{"formula": "Ti2Mn3Al", "sg": "C2/m", "xc": "DFT (r2SCAN)", "density [g/cm³]": 5.47, "cohesive energy [eV/atom]": 3.97, "states at Fermi level [per eV per atom]": 0.971}
{"formula": "GdCoGe", "sg": "P4/nmm", "xc": "DFT (r2SCAN)", "volume [Å³/atom]": 18.9}
{"formula": "Li16CuTi5Nb2Si8O39(O2)", "sg": "P1", "xc": "DFT (r2SCAN)", "density [g/cm³]": 3.26, "energy above competing phases [meV/atom]": 92, "cohesive energy [eV/atom]": 5.71}
{"formula": "alpha-calcium orthosilicate", "sg": "P-3m1", "case": "(10-10)-oriented surface", "xc": "DFT (r2SCAN)", "ionization energy [eV]": 4.80}
{"formula": "Cr2GaGe", "sg": "P4/nmm", "xc": "DFT (r2SCAN)", "remark": "the magnetic order is undecided", "net magnetic moment [μB/atom]": 0.79}
{"formula": "Ba2(AsO4)F", "sg": "Pnnm", "xc": "DFT (r2SCAN)", "density [g/cm³]": 5.17, "energy above competing phases [meV/atom]": 85, "cohesive energy [eV/atom]": 5.15}
{"formula": "Nb2MnCoSi2", "sg": "Pmc21", "xc": "DFT (r2SCAN)", "formation energy [eV/atom]": -0.62}
{"formula": "CuMgOF2", "sg": "P2/m", "xc": "DFT (r2SCAN)", "volume [Å³/atom]": 10.6}
{"formula": "Bi2Pd2O2Te", "sg": "I4mm", "xc": "r2SCAN+rVV10", "bulk modulus [GPa]": 84}
{"formula": "Ca3IrO5", "sg": "Pmma", "xc": "DFT (r2SCAN)", "volume [Å³/atom]": 14.2}
{"formula": "HgReCl6", "sg": "P-31c", "xc": "r2SCAN+rVV10", "shear modulus [GPa]": 7, "Young's modulus [GPa]": 18}
{"formula": "CoTi2Se4", "sg": "C2/m", "xc": "DFT (r2SCAN)", "net magnetic moment [μB/atom]": 0.00}
{"formula": "CuGa(CO3)2", "sg": "C2", "xc": "r2SCAN+U+rVV10", "formation energy [eV/atom]": -1.39}
{"formula": "CuGaCl4", "sg": "I-4", "xc": "the RPA on formation and cohesion (on r2SCAN's orbitals)", "formation energy by the RPA [eV per atom]": -1.11, "cohesive energy by the RPA [eV per atom]": 2.89}
{"formula": "BeMnO2", "sg": "Pca21", "xc": "r2SCAN+U", "shear modulus [GPa]": 71, "Young's modulus [GPa]": 186}
{"formula": "Cr4AlC3", "sg": "P63/mmc", "xc": "DFT (r2SCAN)", "density [g/cm³]": 5.49, "cohesive energy [eV/atom]": 5.07, "states at Fermi level [per eV per atom]": 0.722}